Calculated properties

Q: What does DFT-r2SCAN give for Ca3NTl in Pm-3m, no. 221?
A: The intrinsic resistivity at 300 K is 33.1 μΩ-cm.

Q: What does DFT-PBEsol give for BeRuTh in P-6m2, no. 187?
A: The intrinsic resistivity at 300 K is 130.4 μΩ-cm.